Computed values

O at the coherent twin boundary of a Σ3 (111)[1-10] symmetric tilt bicrystal of fcc Ir, solute concentration per unit boundary area: 1.3 nm⁻²; DFT-r2SCAN (remark: this method missed its lab check); E_seg at the most stable site (reference: most stable site in bulk Ir, negative = bound): -0.19 eV
interfacial diffusion of S along the N-terminated Ir(111)–TiN(111) coincidence boundary, near-coincidence 16:13 cell, rotated through 13.9°, TiN layer under 0.8% and 0.8% in-plane strain; RPBE (remark: the same calculation in r2SCAN missed its lab check; an idealized interface); energy of the segregated solute minus that at its most stable site in bulk Ir: -2.26 eV